DFT results

| Formula | Symmetry | System | Method | Remark | Result |
|---|---|---|---|---|---|
| Na2InGaSe4 (sodium indium gallium selenide) | I-4, no. 82 | - | DFT-HSE06 | - | formation enthalpy -1.0 eV/atom |
| AlBN2 | P3m1, no. 156 | - | DFT-r2SCAN | - | volume per atom 8 Å³/atom |
| intermetallic La3GdIn4 | P4/mmm, no. 123 | - | PET-OMat-S (machine-learned potential) | without LO-TO splitting | highest optical phonon frequency at Γ 112 cm-1 |
| Rb2TeBr2Cl2I2 | C2/m, no. 12 | -4.5% uniaxial strain along [010], other dimensions held | evGW0@r²SCAN | - | calculated lowest direct band-gap energy E_dir 3.702 eV |
| intermetallic Ta4VCr5 | P4/mmm, no. 123 | - | MACE-MPA-0 (machine-learned potential) | without LO-TO splitting | highest optical phonon frequency at Γ 276 cm-1 |
| Ba3AsClBr2 | P4/mmm, no. 123 | - | DFT-PBEsol | - | directionally averaged hole effective mass (harmonic mean) 0.308 m_e; G_Hill 16.11 GPa; E_VRH 40.83 GPa; elastic stiffness constant C11 72.62 GPa; elastic stiffness constant C12 8.56 GPa |
| LaFBr2 | P63/mmc | - | HSE06+D3 | - | calculated VBM–CBM gap 5.1 eV |
| BaPd2Si (barium palladium silicide) | Pmmn, no. 59 | - | optPBE-vdW | - | formation enthalpy -0.7 eV/atom |
| SrCu2GeSb2 | P-3m1, no. 164 | on the lattice of SrCu2SnSb2 | DFT-r2SCAN | - | B_0 44 GPa |
| TaCr2CN2 | P3m1, no. 156 | - | DFT (LDA) | doubtful: it includes the strain energy of another functional's geometry | formation enthalpy -0.9 eV/atom |
| intermetallic FeRhPtNi | Pmmm, no. 47 | - | DFT-PBEsol | - | calculated VBM–CBM gap 0.0 eV |
| HgS (mercury(II) sulfide) | P6_3/mmc, no. 194 | - | r²SCAN+D3(BJ) | - | electronic density of states near the Fermi level (within about 0.2 eV) 0.222 states/eV per atom; mean Fermi velocity ⟨v_F⟩ 3.933 10⁵ m/s; ΔE (vs. P3221 phase) 236.4 meV per atom |
| Ge2ZnO2Cl2 | C2/m, no. 12 | - | DFT-HSE06 | - | calculated VBM–CBM gap 3.4 eV |
| PdNi3 | C2/m | spins ferromagnetic | PBEsol+SOC | - | electronic density of states near the Fermi level (within about 0.2 eV) 1.644 states/eV per atom; largest atomic spin magnetic moment 0.693 μ_B; largest orbital moment magnitude on any atom 0.055 μ_B |
| IrSi2 (iridium silicide) | Fm-3m, no. 225 | - | BLYP | - | volume per atom 16 Å³/atom |
| Y2Ag2ZrSnS8 | C2/m, no. 12 | - | MACE-MPA-0 (machine-learned potential) | - | lowest zone-center optical phonon frequency (negative if imaginary) 41.90 cm-1 |